Formula & Symmetry & System & Theory & Remark & Result \\
\hline
VW2TaS8 & P3m1, No. 156 & neutral S vacancy (site 2 of 8), periodic cell with 36 atoms & rVV10 & doubtful & net spin moment of the cell 1.402 μB \\
ordered In0.5Ga0.5S0.5Te0.5 & P-6m2, No. 187 & Sb substitutional on Te, substitution level 1/8 & PBEsol+D3(BJ) & doubtful: the moment doesn't fit the electron count, so bands are partly filled on this k-mesh & net spin moment of the cell 0.746 μB; largest spin moment on one atom 0.129 μB \\
Pb6SnSe2Te5 & I4mm, No. 107 & As substitutional on Te (site 1 of 5), x_As = 10% & HSE06 hybrid DFT & doubtful & net spin moment of the cell 0.001 μB; largest spin moment on one atom 0.108 μB \\
ordered In0.5Ga0.5P0.375As0.625 & P3m1, No. 156 & S substitutional on P (next to 3 Ga and 1 In), substitution level 1/9 & r2SCAN meta-GGA & doubtful & net spin moment of the cell 0.250 μB; largest spin moment on one atom 0.018 μB \\
ScAgV2O7 & C2, No. 5 & Mo substitutional on vanadium, substitution level 1/6 & DFT (PBEsol) & - & net spin moment of the cell 1 μB; largest spin moment on one atom 0.274 μB \\
Al2B6N5P3 & P3m1, No. 156 & S substitutional on P (site 1 of 3), x_S = 16.7% & DFT (PBEsol) & doubtful & net spin moment of the cell 0.169 μB; largest spin moment on one atom 0.018 μB \\
NaLiCO3 & P-62m & Cl substituting for O (5-fold site), 1 in 18 & TASK & - & net spin moment of the cell 1 μB; largest spin moment on one atom 0.312 μB \\
Al3AsSb2 & I-4m2, No. 119 & neutral As vacancy, periodic cell with 54 atoms & DFT (PBEsol) & doubtful & net spin moment of the cell 0.500 μB; largest spin moment on one atom 0.032 μB \\
Ba3W2O9 & R-3c, No. 167 & As substitutional on W, substitution level 1/4 & DFT-LDA & - & net spin moment of the cell 0.999 μB; largest spin moment on one atom 0.165 μB \\
LaNiO3 & R-3c, No. 167 & Cr substitutional on Ni, substitution level 1/8 & HSE06 hybrid DFT & - & net spin moment of the cell 10 μB; largest spin moment on one atom 2.097 μB \\
ZnTa2N4 & Fd-3m & neutral Ta vacancy, 28-atom cell & mBEEF & doubtful: the moment doesn't fit the electron count, so bands are partly filled on this k-mesh & net spin moment of the cell 3.468 μB; largest spin moment on one atom 0.487 μB \\
Ba2ScAsO6 & Fm-3m & Ge substituting for As, 1 in 4 & r2SCAN meta-GGA & doubtful & net spin moment of the cell 0.330 μB; largest spin moment on one atom 0.030 μB \\